Calculated properties

Formula, Space group, Case, Theory, Remark, Result
aqueous [Fe(C2H4NO2)2(H2O)2], -, "octahedral, quintet, ligand bound by 2 amine N and 2 carboxyl O; ligand, in any protonation state: glycinate", B3LYP-D4/C-PCM with no outer waters, -, O-H bond distance (most positive H) 0.970 Å; vibrational ZPE 492.3 kJ/mol; Fe coordination number 6
amorphous In-Ga-Zn oxide (In:Ga:Zn = 3:1:2), -, "O atom (bonded to 4 In; 3.10 Å from the defect) at an O vacancy with one H 3.3 Å away (charge -1; as H on metal; the missing O was bonded to 3 In and 1 Zn; the metals nearest to the vacant site are In at 1.7 Å, In at 2.1 Å, In at 2.5 Å, In at 2.7 Å and Zn at 3.7 Å)", r²SCAN, "such values missed their lab check; a learned potential made the glass; it may ionize in a larger cell; metals trap two of the electrons, and in HSE06 such forms are almost never as stable as charge +1", C_Q (e²qQ/h) of ¹⁷O -1.52 MHz; asymmetry parameter of the nuclear quadrupole interaction 0.32
rhombohedral (R3m) InGaZnO4 in which 6.25% of the Zn is replaced by Sn ([Sn] = 7.7×10²⁰ cm⁻³), -, "gallium and zinc occupying different crystal layers, neutral dopant superlattice, r2SCAN cell parameters of the undoped host, SOC excluded", r²SCAN, not checked against measurements; the Fermi level is uncertain, Fermi level position with respect to the conduction band edge (E_F − E_c) 1.403 eV
a shorted capacitor of polar (Pca21) ZrO2 (001) between W(110) electrodes, -, "8 cation planes thick, bcc W strained to fit the film, abrupt single-domain model, polarization counted from cubic fluorite, with 1/2 O added for each outermost cation at its top interface, polarized away from the top interface, planes counted from the interface that the polarization points away from", r2SCAN+rVV10, not checked against measurements, out-of-plane polar off-centering of cations relative to anions in cation plane 7 0.32 Å
F_i in amorphous Ga2O3, -, -, HISS, a learned potential made the glass; not checked against measurements; a lower hop is often missed; one hop doesn't show how mobile it is, "standard deviation over sites of the lowest single-hop barrier for F migration, charge -1 0.47 eV"
"wz-GaN:Mg,Si with 16.7% Mg and 16.7% Si as percentages of all cation sites", -, "(0001) epitaxial film, biaxial strain of +2%, alloy modelled by one Ga32Mg8Si8N48 SQS, spatially uniform P reversal passing through hexagonal BN-like layers", r²SCAN, not checked against measurements, "energy barrier for polarization reversal 434.2 meV per formula unit; energy of the switched state relative to the initial state, with the dopant sites unchanged 3.2 meV per formula unit; spontaneous polarisation along c, taken as half the switched charge 126.4 μC/cm²"
Al3Sc, Pm-3m, "L12 structure, in tension along [210], other stresses relaxed", r²SCAN, -, lateral strain normal to both the tensile axis and [001] at 1% elongation -0.1 %; lateral strain normal to both the tensile axis and [001] at 2.5% elongation -0.4 %; lateral strain normal to both the tensile axis and [001] at 5% elongation -0.8 %; lateral strain normal to both the tensile axis and [001] at 7.5% elongation -1.3 %; lateral strain normal to both the tensile axis and [001] at 10% elongation -1.6 %; lateral strain normal to both the tensile axis and [001] at 12.5% elongation -1.7 %
OOH on (111)-oriented rhodium with a preadsorbed MeCp density of 1.9 × 10¹⁴ cm⁻², -, slab cell with a surface area of 1.57 nm², RPBE//rev-vdW-DF2, the same calculation in rev-vdW-DF2 missed its lab check on clean surfaces; an adsorbed state may be short-lived, ΔE_form (ref. H2O(g) and H2(g)) 3.63 eV
HfZrO4, Pc, "Al on Hf's site next to Ga on Hf's site, polar orthorhombic phase, Hf and Zr in alternate (001) planes, charge -1, spin 1/2, about C1 symmetry, nucleus: Ga with 4 O at 1.90 to 1.96 Å, part of the defect, 2.76 Å from the atom with the most spin", r2SCAN on HSE06 geometries, this charge is never the stable one; the isotropic part lacks core polarization; in a test radical the isotropic part was over 25% off the all-electron value, ⁶⁹Ga isotropic hyperfine coupling -14.9 MHz; dipolar hyperfine coupling T(⁶⁹Ga) (A∥ = A_iso + 2T) 0.39 MHz
rhombohedral LiTaO3, R3c, "(01-12) cleavage through a layer of interstitial H, LiNbO3-type structure, 7.12 H per nm² or 2 per primitive surface cell, charge-neutral cell, cleaved between atomic planes 1.03 Å apart, Li-terminated on one side and O-terminated on the other", PBEsol on rescaled r2SCAN geometries, not checked against measurements, "critical stress σ_c for rigid cleavage, estimated at the r²SCAN peak-stress opening 16.5 GPa; relative shift of the maximum traction from the pure-crystal value, estimated at the opening of maximum traction in r2SCAN -29.2 %"
WF6 on amorphous Si3N4 with fluorine at 4.3 per nm² and NH at 4.3 per nm², -, "molecular adsorbate, areal density 0.86 nm⁻²", r2SCAN+rVV10, "one small patch, and a learned potential made the glass; the surface is metastable, as it has a lower form; at best metastable, as a reacted form is lower in r2SCAN+rVV10", distortion energy of the surface on adsorption 0.37 eV; adsorbate distortion energy 1.20 eV; ΔE_int of the deformed adsorbate and slab -2.10 eV; dispersion component of the adsorption energy from the nonlocal correlation functional -0.36 eV
sapphire (Al2O3), -, "Zr substituting for Al paired with Zn substituting for Al (ZrAl–ZnAl), charge -1, spin 1/2, about C1 symmetry, nucleus: Al with 6 O at 1.78 to 2.01 Å, 3.64 Å from the atom with the most spin", HSE06, the isotropic part lacks core polarization, smallest-magnitude principal value of the ²⁷Al hyperfine tensor 24.0 MHz; aluminum-27 A-tensor principal value ranked second by magnitude 24.1 MHz; largest-magnitude principal component of A(²⁷Al) 27.7 MHz
Sn segregated to the coincidence interface between Mo(001) and TiN(001), -, "substitutional on Mo (1.2 Å from the interface plane, one solute per 0.79 nm²), 8:9 commensurate cells, misorientation 45°, TiN strains -0.7% and -0.7%", r²SCAN, "not checked against measurements; an idealized interface, with no sites tried inside the TiN", E_seg vs. substitutional solute in bulk Mo (E_seg < 0: segregation favored) -0.73 eV
hydroxylated w-ZnO(0001) with a bridging OH coverage of 5.6 nm⁻², -, "B atom (bonded to 3 F, and to O of the surface) of intact adsorbed BF3, surface concentration Γ = 0.92 nm⁻²", r2SCAN+rVV10, the slab has an unscreened polarization field; a bond of the surface opens, shortest B-F bond distance 1.36 Å; largest bond length d(B–F) 1.48 Å; bond length between adsorbate B and surface O 1.43 Å; vertical distance above the highest heavy atom of the adsorbate-free surface 1.2 Å
amorphous InZnO_x (In/Zn = 5/1), -, "In atom (bonded to 6 O; 3.62 Å from the defect) at an O vacancy with one H 2.1 Å away (charge -1; as H on metal; the missing O was bonded to 3 In; the metals nearest to the vacant site are In at 1.7 Å, In at 1.8 Å, In at 2.2 Å, In at 3.6 Å and In at 3.9 Å)", LAK on r2SCAN geometries, "such values missed their lab check, which had only other elements; a learned potential made the glass; the structure isn't a minimum in HSE06; metals trap two of the electrons, and in HSE06 such forms are almost never as stable as charge +1; the sign means little, as η is near 1", ¹¹⁵In quadrupole coupling C_Q (eQV_zz/h) -216 MHz
exit-channel complex of the gas-phase SnCl2 + AlH(CH3)2 → SnHCl + Al(CH3)2Cl ligand exchange, -, singlet spin state, PBE0-D3(BJ)//ωB97X-D3(BJ), not checked against measurements, enthalpy at 298 K with respect to the infinitely separated reactants -151.5 kJ/mol